Calculated properties

At the DFT-LDA level, tetragonal (P42/nmc) Hf0.5Zr0.5O2 with Ga on 6.25% of the cation sites and compensating vacancies on 1.56% of the O sites (clamped to the polar phase's (001) plane at -1% biaxial strain, in its own lowest orientation, one quasi-random Hf15Zr15Ga2O63 cell) (remark: not checked against measurements) shows a ⟨ε_∞⟩ of 5.31.
At the DFT (r2SCAN) level, Si replacing Cu at the (112)[1-10] STGB in θ-CuAl2 (X_Cu substitutional at the GB, distance to GB plane 1.5 Å, one X atom per 0.83 nm²) (remark: not checked against measurements) shows a solute binding energy relative to a substitutional site in bulk CuAl2, negative if bound of 0.30 eV.
At the r2SCAN+rVV10 level, Sc-doped wurtzite GaN with Sc on 16.7% of cation sites, confined to alternate (0001) planes (zero stress, Ga40Sc8N48 supercell, homogeneous polarization switching via the layered hexagonal phase) shows a V_TS per cation of 22.72 Å^3, an axial ratio c/a of the saddle-point configuration of 1.355 and a computed E_g (at the transition state) of 1.65 eV.
At the PBE0-D3(BJ) level, the gas-phase reaction SnCl3(OMe) → SnCl3 + OMe shows a R(Sn-O_LG) in the reactant, LG = leaving group of 1.932 angstrom, a total Wiberg-Mayer bond index to the leaving ligand of 0.74, a k_rel (relaxed force constant) of the bond undergoing dissociation of 353 N/m, a Bader fragment charge of the leaving ligand before dissociation of -0.57 e and an electronic bond dissociation energy without fragment relaxation of 300 kJ mol⁻¹.
According to r2SCAN + T-matrix and Boltzmann transport, a magnesium-for-silicon substitution (MgSi) in 4H-silicon carbide (1×10²⁰ cm⁻³ defects of charge -2 on quasi-cubic Si sites of the 4H lattice, mean over crystal directions, ignoring scattering by free carriers) (remark: this method missed its lab check on dopants that give free carriers; the defect's scattering is probably a little low) has a lattice thermal conductivity κ_L at 300 K including only the force-constant perturbation of the defect of 287 W m-1 K-1.
According to LAK on r2SCAN geometries, an In atom (bonded to 6 O at 2.12 to 2.31 Å) in amorphous In-Ga-Zn oxide (In:Ga:Zn = 2:1:3) (defect-free, quenched sample 2) (remark: such values missed their lab check, which had only other elements; a learned potential made the glass; the sign means little, as η is near 1) has a ¹¹⁵In NQCC (C_Q) of 153 MHz.
At the TASK level, V_O with 2 N substituting for 2 adjacent O, near the amorphous HfO2/amorphous InGa3Zn2O8 interface (in the amorphous HfO2, 0.2 Å away from interface 1) (remark: one site in one model; a metastable level in HSE06; the glass itself may hold the carrier; includes a wider rearrangement of the stack; the same calculation in HSE06 missed its lab check) shows a (+2/+1) charge transition level above the a-InGa3Zn2O8 VBM of 2.58 eV.
At the a collision-limit estimate on ωB97M(2)//PBE0-D3(BJ) level, the gas-phase reaction [Zr(OiPr)4]2 → 2 Zr(OiPr)4 (remark: not checked against measurements) shows a common logarithm of an upper bound on the high-pressure-limit rate constant in s⁻¹ at 200 °C of 6.8, a common logarithm of an upper bound on the high-pressure-limit rate constant in s⁻¹ at 300 °C of 9.8 and a common logarithm of an upper bound on the high-pressure-limit rate constant in s⁻¹ at 400 °C of 11.8.